Computed values

Calculations on KCeNiS3 (Cmcm) with r²SCAN yield a VBM-referenced center of mass of the occupied Ni 3d partial DOS of -1.96 eV, a S 3p PDOS per atom integrated over occupied states of 4.7 and a VBM-referenced center of mass of the occupied S 3p partial DOS of -3.10 eV.